| Crystal | Space group | Method | Remark | Result |
|---|---|---|---|---|
| Zr₄Pt₂CN | P3̄m1, No. 164 | DFT (PBEsol) | - | single-crystal elastic constant C33 322.7 GPa; single-crystal elastic constant C44 82.70 GPa; ν (Hill average) 0.340; vL (polycrystal) 5.183 km/s; isotropic aggregate VS 2.551 km/s; Debye temperature from elastic constants 341.0 K |
| HgBe₃S₃Se | R3m, No. 160 | B3LYP | - | single-crystal elastic constant C33 184.7 GPa; single-crystal elastic constant C44 40.28 GPa; ν (Hill average) 0.252; vL (polycrystal) 5.311 km/s; isotropic aggregate VS 3.058 km/s; Debye temperature from elastic constants 384.5 K |
| TaSnSSe3 | P3m1 | rVV10 | - | single-crystal elastic constant C33 43.09 GPa; single-crystal elastic constant C44 9.57 GPa; ν (Hill average) 0.270 |
| Pb₅Sb₂OTe | P4/mmm, No. 123 | DFT (PBEsol) | - | single-crystal elastic constant C33 113.9 GPa; single-crystal elastic constant C44 9.67 GPa; ν (Hill average) 0.323; vL (polycrystal) 2.963 km/s; isotropic aggregate VS 1.515 km/s; Debye temperature from elastic constants 163.8 K |
| Hf2SnSe4Te2 | P3m1 | rVV10 | - | single-crystal elastic constant C33 38.32 GPa; single-crystal elastic constant C44 6.35 GPa; ν (Hill average) 0.297 |
| BaYNi2Si2 | P4mm | r2SCAN meta-GGA | doubtful: it relaxed to a cell whose proportions differ from the given one's by over 8% | single-crystal elastic constant C33 20.70 GPa; single-crystal elastic constant C44 21.74 GPa; ν (Hill average) 0.204; vL (polycrystal) 3.553 km/s; isotropic aggregate VS 2.167 km/s; Debye temperature from elastic constants 253.3 K |
| SrZn₂AlGe | I4mm, No. 107 | DFT (PBEsol) | - | single-crystal elastic constant C33 124.5 GPa; single-crystal elastic constant C44 50.51 GPa; orientationally averaged unscreened plasma frequency 4.548 eV; ħω_p,ab 5.094 eV; c-axis Drude plasma frequency 3.186 eV; bulk resistivity × MFP, directional mean 20.66 10⁻¹⁶ Ω m² |
| LaRu₂GeP | I4mm, No. 107 | HSE06 hybrid DFT | - | single-crystal elastic constant C33 159.6 GPa; single-crystal elastic constant C44 90.85 GPa; ν (Hill average) 0.221; vL (polycrystal) 5.562 km/s; isotropic aggregate VS 3.330 km/s; Debye temperature from elastic constants 421.6 K |
| Ta₂TiSiC₄ | P3m1, No. 156 | HSE06 hybrid DFT | - | single-crystal elastic constant C33 361.5 GPa; single-crystal elastic constant C44 62.58 GPa; ν (Hill average) 0.319; vL (polycrystal) 6.374 km/s; isotropic aggregate VS 3.284 km/s; Debye temperature from elastic constants 467.6 K |
| LaZnSi | P4/nmm, No. 129 | HSE06 hybrid DFT | - | single-crystal elastic constant C33 99.23 GPa; single-crystal elastic constant C44 30.88 GPa; ν (Hill average) 0.326; vL (polycrystal) 3.801 km/s; isotropic aggregate VS 1.930 km/s; Debye temperature from elastic constants 225.6 K |
| LaNbSi₃ | P6₃/mmc, No. 194 | DFT (PBEsol) | - | single-crystal elastic constant C33 219.3 GPa; single-crystal elastic constant C44 81.15 GPa; ν (Hill average) 0.226; vL (polycrystal) 6.528 km/s; isotropic aggregate VS 3.885 km/s; Debye temperature from elastic constants 480.0 K |
| Ag₂AlBSe₄ | I4̄, No. 82 | DFT (PBEsol) | - | single-crystal elastic constant C33 84.99 GPa; single-crystal elastic constant C44 14.94 GPa; ν (Hill average) 0.386; vL (polycrystal) 4.149 km/s; isotropic aggregate VS 1.786 km/s; Debye temperature from elastic constants 216.8 K |
| Bi₃O₄Br | P4/mmm, No. 123 | DFT (PBEsol) | - | single-crystal elastic constant C33 74.70 GPa; single-crystal elastic constant C44 24.14 GPa; ν (Hill average) 0.279; vL (polycrystal) 3.558 km/s; isotropic aggregate VS 1.969 km/s; Debye temperature from elastic constants 250.2 K |
| LuZrPd2Sb2 | P-3m1 | DFT (PBEsol) | - | single-crystal elastic constant C33 111.9 GPa; single-crystal elastic constant C44 38.31 GPa; ν (Hill average) 0.340; vL (polycrystal) 4.004 km/s; isotropic aggregate VS 1.972 km/s; Debye temperature from elastic constants 243.4 K |
| Ta₄Nb₂C₃ | P3m1, No. 156 | DFT (PBEsol) | - | single-crystal elastic constant C33 496.1 GPa; single-crystal elastic constant C44 119.2 GPa; ν (Hill average) 0.276; vL (polycrystal) 5.890 km/s; isotropic aggregate VS 3.279 km/s; Debye temperature from elastic constants 454.5 K |
| YCuMg5 | P4/mmm | DFT (PBEsol) | - | single-crystal elastic constant C33 72.65 GPa; single-crystal elastic constant C44 31.43 GPa; ν (Hill average) 0.294 |
| Mg₄Sb₂O | I4/mmm, No. 139 | DFT-LDA | - | single-crystal elastic constant C33 125.8 GPa; single-crystal elastic constant C44 27.58 GPa; ν (Hill average) 0.286; vL (polycrystal) 5.069 km/s; isotropic aggregate VS 2.777 km/s; Debye temperature from elastic constants 349.0 K |
| Sc3Cu2Al | P4/mmm | DFT (PBEsol) | - | single-crystal elastic constant C33 123.0 GPa; single-crystal elastic constant C44 66.33 GPa; orientationally averaged unscreened plasma frequency 3.817 eV; ħω_p,ab 4.103 eV; c-axis Drude plasma frequency 3.169 eV; bulk resistivity × MFP, directional mean 13.58 10⁻¹⁶ Ω m² |
| Ti₂FeIr₂NiAl₂ | P4̄m2, No. 115 | HSE06 hybrid DFT | - | single-crystal elastic constant C33 331.5 GPa; single-crystal elastic constant C44 146.2 GPa; ν (Hill average) 0.293; vL (polycrystal) 6.019 km/s; isotropic aggregate VS 3.258 km/s; Debye temperature from elastic constants 457.7 K |
| AlPS₄ | I4̄, No. 82 | DFT-LDA | - | single-crystal elastic constant C33 50.17 GPa; single-crystal elastic constant C44 34.80 GPa; ν (Hill average) 0.246; vL (polycrystal) 4.779 km/s; isotropic aggregate VS 2.775 km/s; Debye temperature from elastic constants 333.3 K |
| LaPdGeP | P4/nmm | DFT (PBEsol) | - | single-crystal elastic constant C33 162.0 GPa; single-crystal elastic constant C44 30.90 GPa; ν (Hill average) 0.315; vL (polycrystal) 4.475 km/s; isotropic aggregate VS 2.327 km/s; Debye temperature from elastic constants 282.4 K |
| Ba2Al3Ag | R-3m | DFT (PBEsol) | - | single-crystal elastic constant C33 84.03 GPa; single-crystal elastic constant C44 30.02 GPa; orientationally averaged unscreened plasma frequency 4.082 eV; ħω_p,ab 3.920 eV; c-axis Drude plasma frequency 4.389 eV; bulk resistivity × MFP, directional mean 18.12 10⁻¹⁶ Ω m² |
| PbNb2GaSb2 | P-4m2 | HSE06 hybrid DFT | - | single-crystal elastic constant C33 278.4 GPa; single-crystal elastic constant C44 75.63 GPa; ν (Hill average) 0.227; vL (polycrystal) 4.968 km/s; isotropic aggregate VS 2.953 km/s; Debye temperature from elastic constants 355.1 K |
| Li₂MgGeSe₄ | I4̄, No. 82 | DFT (PBEsol) | - | single-crystal elastic constant C33 43.79 GPa; single-crystal elastic constant C44 19.43 GPa; highest Gamma-point phonon wavenumber of the calculated cell 360.9 cm⁻¹; ν (Hill average) 0.336; vL (polycrystal) 3.724 km/s; isotropic aggregate VS 1.850 km/s |